HBO2 (P21/c)
functional: derived from a symmetry test for piezoelectricity
piezoelectric sensing figure of merit of a clamped film: 0.0 GV/m

Li6Mg3CrGe2O12 (#1)
functional: derived from Berry phases under strain for piezoelectricity (r²SCAN+U, with HSE06's ε∞)
piezoelectric sensing figure of merit of a clamped film: 13.8 GV/m